Simulation summary

Q: What does DFT-r2SCAN give for AuPd2NiBa6 (No. 146)?
A: The mean Bader charge (Ba) is 1.00 e, the mean Bader charge (Ni) is -1.48 e, the mean Bader charge (Pd) is -1.57 e and the mean Bader charge (Au) is -1.39 e.

Q: What does DFT-r2SCAN give for AlHfNi2 (No. 194)?
A: The mean Bader charge (Ni) is -1.66 e, the mean Bader charge (Hf) is 1.67 e and the mean Bader charge (Al) is 1.65 e.